Computed values

## O_i in low-density a-InGaZnO₄ (ρ = 5.24 g/cm³), at a site where it rests at charge 0 as a peroxide ion, with O bonded to Ga at 1.89 Å, Zn at 2.11 Å, and O bonded to Ga at 1.93 Å, Zn at 2.18 Å
DD-PBE0 results
remark: a learned potential made the glass; not checked against measurements, and a related check on crystals missed; a single hole may be bound too weakly; one site in one model; a lower form of another sort isn't counted
transition level below conduction band (0/-1): 0.73 eV
transition level below conduction band (-1/-2): 2.46 eV
transition level above valence band (0/-1): 3.00 eV
transition level above valence band (-1/-2): 1.28 eV